Simulation summary

Formula; Symmetry; System; Functional; Remark; Result
Au; Fm-3m; Ir migration by the vacancy mechanism, on Au's site, paired with a vacancy of Au; PBEsol on r2SCAN geometries; not checked against measurements; "migration barrier (in all three dimensions) 1.72 eV; top of the highest hop in which the guest moves (above the lowest guest-vacancy pair) 1.72 eV; solute-vacancy binding energy (positive if they attract) 0.01 eV"
a single Ga adatom on monolayer WS2; -; -; transition-state theory on HSE06//r2SCAN+rVV10 with r2SCAN+rVV10's prefactor; "the same calculation in r2SCAN+rVV10 missed its lab check on barriers; only a scale, as the barrier is under 3 kT"; "rate per path of hopping in the easiest direction (25 °C) 9.2e+10 s⁻¹; rate per path of hopping in the easiest direction (100 °C) 1.6e+11 s⁻¹; rate per path of hopping in the easiest direction (250 °C) 3.2e+11 s⁻¹; rate per path of hopping in the easiest direction (400 °C) 4.6e+11 s⁻¹"